{"formula": "orthorhombic strontium lanthanum aluminum oxide (SrLaAl3O7)", "sg": "#35", "xc": "r2SCAN+U ΔSCF, scaled to measurement", "est. first 4f-to-5d transition energy of Ce(III) in absorption [eV]": 3.59}
{"formula": "monoclinic Sr2LaSbO6", "sg": "#14", "xc": "r2SCAN+U ΔSCF, scaled to measurement", "est. first 4f-to-5d transition energy of Ce(III) in absorption [eV]": 2.98}
{"formula": "tetragonal BaMgPF", "sg": "#129", "xc": "r2SCAN+U ΔSCF, scaled to measurement", "est. first 4f-to-5d transition energy of Ce(III) in absorption [eV]": 2.99}
{"formula": "monoclinic BaSi(PO4)2", "sg": "#12", "xc": "r2SCAN+U ΔSCF, scaled to measurement", "est. first 4f-to-5d transition energy of Ce(III) in absorption [eV]": 4.05}